At the r2SCAN meta-GGA level, orthorhombic AuPd5Mn2 (space group #55) shows a Mn 3d PDOS at E_F (states/eV/Mn atom) of 0.20, a Pd 4d PDOS at E_F (states/eV/Pd atom) of 0.64 and an Au 5d PDOS at E_F (states/eV/Au atom) of 0.20. At the r2SCAN meta-GGA level, monoclinic Zn2Ni4La3 (space group #12) shows a La 5d PDOS at E_F (states/eV/La atom) of 0.76, a La 4f PDOS at E_F (states/eV/La atom) of 0.074, a Ni 3d PDOS at E_F (states/eV/Ni atom) of 0.39 and a Zn 3d PDOS at E_F (states/eV/Zn atom) of 0.014. According to r2SCAN meta-GGA, cubic Cu4Se3 (space group #227) has a Cu 3d PDOS at E_F (states/eV/Cu atom) of 0.16 and a Se 4p PDOS at E_F (states/eV/Se atom) of 0.24. According to r2SCAN meta-GGA, orthorhombic Al2IrY (space group #63) has an Y 4d PDOS at E_F (states/eV/Y atom) of 0.81, an Ir 5d PDOS at E_F (states/eV/Ir atom) of 0.39 and an Al 3p PDOS at E_F (states/eV/Al atom) of 0.46.